First-principles data

* MoNb2VSi4 (No. 47), at 12 GPa: vdW-DF-cx cell volume per atom 13.8 Å3/atom
* Cr4Ga (I4/m): r2SCAN meta-GGA bulk modulus 240 GPa
* CuAgSe2 (No. 14): DFT (PBEsol) E_f -0.06 eV/atom
* Mn3CuAl4 (Pmmm), -2.4% biaxial strain in the (001) plane: r2SCAN meta-GGA net magnetization 0.88 Bohr magnetons per atom
* C5H5BrIN (No. 11): rVV10 (remark: without LO-TO splitting) highest Γ-point phonon frequency 3154 1/cm
* demicheleite-(Cl) (BiSCl) (Pnma): r²SCAN+D3(BJ) directionally averaged hole effective mass (harmonic mean) 0.783 m0
* ScGeSbSe4 (No. 160): r²SCAN+rVV10 cell volume per atom 25.1 Å3/atom
* SnReS4 (P2/m): r²SCAN+rVV10 computed bandgap energy 0.00 eV
* BiCu3O4 (No. 121): HSE06 hybrid DFT net magnetization 0.25 Bohr magnetons per atom
* C28H10F8Se4 (P21/c): rVV10 lowest zone-center optical phonon frequency (negative if imaginary) 13.66 1/cm
* SnAl5Ni6 (No. 65): DFT (PBEsol) bulk modulus 168 GPa
* CrB-type manganese monoboride, biaxial ε_∥ = +2%, (001) plane: DFT (PBEsol) first-shell B bond distance (max.) 1.796 angstrom, relative change in the (001) interplanar spacing -1.366 %